First-principles data

diamond cubic Si (space group #227), Au_{Si}-Te_{Si}, total magnetic moment 2 μB for q = +1 and 1 μB for q = 0 by HISS + one-dimensional multiphonon theory with HSE06 coupling (remark: the spin is unsure; from an extrapolated curve; other routes probably dominate; such values missed their lab check badly, and real capture can be far faster) → electron trapping cross-section at room temperature, direct multiphonon mechanism, trap charge +1 before capture 7.7e-24 cm²
wurtzite GaN (space group #186), Cd_{Ga}-V_{N}, total magnetic moment 0 μB for q = +2 and 1 μB for q = +1 by HISS + one-dimensional multiphonon theory with HSE06 coupling (remark: one charge is never the lowest (negative U); from an extrapolated curve; other routes probably dominate; such values missed their lab check badly, and real capture can be far faster) → electron trapping cross-section at room temperature, direct multiphonon mechanism, trap charge +2 before capture 4.2e-23 cm²
m-HfO2, N_{O}-H_{i}, 3-coordinate O site, mean O–Hf bond length 2.08 Å, spin-only moments 1 μB (charge +3) and 0 μB (charge +2), charge +3 in a higher-lying local minimum by HSE06 + one-dimensional multiphonon theory (remark: it has rearranged away from the named sites; one charge is never the lowest (negative U); the pair isn't bound at some charges; the host also self-traps holes; the repulsion is overstated; such values missed their lab check badly, and real capture can be far faster) → direct multiphonon-emission cross section for valence-band hole capture at room temperature, q = +2 4.1e-21 cm², direct multiphonon-emission cross section for valence-band hole capture at 150 K, q = +2 2.8e-23 cm², direct multiphonon-emission cross section for valence-band hole capture at 450 K, q = +2 4.9e-20 cm², nonradiative hole capture coefficient at room temperature, direct multiphonon emission, for a centre initially in charge state +2 2.7e-14 cm³/s, E_a(σ_p) near 300 K, q = +2 before capture 0.17 eV
zinc-blende SiGe (space group F-43m), vacancy of Ge, an ordered alloy, net spin 1 μB at charge -1 and 2 μB at charge -2 by r2SCAN + one-dimensional multiphonon theory with HSE06 coupling (remark: the same atoms are lower as another defect; the spin is unsure; the carrier changes its orbital on the way; from an extrapolated curve; other routes probably dominate; such values missed their lab check badly, and real capture can be far faster) → direct multiphonon-emission cross section for valence-band hole capture at room temperature, q = -2 5e-20 cm²
4H-SiC, Sc_{Si} center, quasi-cubic Si site, spin moment 1 μB in charge state 0 and 0 μB in charge state -1 by HSE06 + one-dimensional multiphonon theory (remark: from an extrapolated curve; near or past the s-wave limit, so it only shows fast capture; such values missed their lab check badly, and real capture can be far faster) → direct multiphonon-emission cross section for valence-band hole capture at room temperature, q = -1 1.6e-13 cm², direct multiphonon-emission cross section for valence-band hole capture at 150 K, q = -1 3e-13 cm², direct multiphonon-emission cross section for valence-band hole capture at 450 K, q = -1 1.1e-13 cm², nonradiative hole capture coefficient at room temperature, direct multiphonon emission, for a centre initially in charge state -1 1.4e-06 cm³/s, E_a(σ_p) near 300 K, q = -1 before capture -0.02 eV
monoclinic ZrO2, H_{i} center, spin state with total moment 1 μB for defect charge 0 and 0 μB for defect charge -1, metastable form of the defect at charge 0 by HSE06 + one-dimensional multiphonon theory (remark: one charge is never the lowest (negative U); the host also self-traps holes; other routes probably dominate; near or past the s-wave limit, so it only shows fast capture; depends on where the coupling is taken; such values missed their lab check badly, and real capture can be far faster) → direct multiphonon-emission cross section for valence-band hole capture at room temperature, q = -1 8.4e-16 cm², direct multiphonon-emission cross section for valence-band hole capture at 150 K, q = -1 8.6e-16 cm², direct multiphonon-emission cross section for valence-band hole capture at 450 K, q = -1 1.3e-15 cm², nonradiative hole capture coefficient at room temperature, direct multiphonon emission, for a centre initially in charge state -1 5.4e-09 cm³/s, E_a(σ_p) near 300 K, q = -1 before capture 0.02 eV
beta-Si3N4, Nb_{Si} center, spin state with total moment 0 μB for defect charge -3 and 1 μB for defect charge -4, metastable form of the defect at charge -3 by r2SCAN + one-dimensional multiphonon theory with HSE06 coupling (remark: one charge is never the lowest (negative U); an unsure charge correction; the repulsion is overstated; such values missed their lab check badly, and real capture can be far faster) → electron trapping cross-section at room temperature, direct multiphonon mechanism, trap charge -3 before capture 4.1e-23 cm²
InGaZnO4 (space group P2/m), vacancy of In, with its cations ordered, on the In site with 6 O neighbours at a mean 2.19 Å, net spin 2 μB at charge -1 and 1 μB at charge -2 by DD-r2SCAN + one-dimensional multiphonon theory with HSE06 coupling (remark: one charge is never the lowest (negative U); from an extrapolated curve; such values missed their lab check badly, and real capture can be far faster) → electron trapping cross-section at room temperature, direct multiphonon mechanism, trap charge -1 before capture 4.8e-19 cm²
alpha-Al2O3 (space group R-3c), Fe on Al's site, net spin 2 μB at charge +1 and 3 μB at charge 0, in a metastable form at charge 0 by HSE06 + one-dimensional multiphonon theory (remark: a lower electronic state was found; such values missed their lab check badly, and real capture can be far faster) → direct multiphonon-emission cross section for valence-band hole capture at room temperature, q = 0 9.9e-18 cm², direct multiphonon-emission cross section for valence-band hole capture at 150 K, q = 0 1.2e-17 cm², direct multiphonon-emission cross section for valence-band hole capture at 450 K, q = 0 1.1e-17 cm², nonradiative hole capture coefficient at room temperature, direct multiphonon emission, for a centre initially in charge state 0 7.9e-11 cm³/s, E_a(σ_p) near 300 K, q = 0 before capture 0.00 eV
monoclinic Ga2O3, C_{i} center, spin state with total moment 1 μB for defect charge +1 and 0 μB for defect charge 0, metastable form of the defect at charge +1 by r2SCAN + one-dimensional multiphonon theory with HSE06 coupling (remark: one charge is never the lowest (negative U); other routes probably dominate; such values missed their lab check badly, and real capture can be far faster) → electron trapping cross-section at room temperature, direct multiphonon mechanism, trap charge +1 before capture 1.4e-16 cm²
wurtzite AlN (space group P63mc), C on N's site, net spin 2 μB at charge +1 and 1 μB at charge 0 by r2SCAN + one-dimensional multiphonon theory with HSE06 coupling (remark: such values missed their lab check badly, and real capture can be far faster) → direct multiphonon-emission cross section for valence-band hole capture at room temperature, q = 0 3.3e-16 cm²